Computed values

the Ir electrode on −2%-strained, BO₂-terminated BaZrO₃ surface-modified with Pb and Ti was studied in PBE, where its equivalent oxide thickness (EOT) of the dielectric dead layer equals -0.0201 Å of SiO₂ and its work of separation W_sep equals 2.68 J/m^2.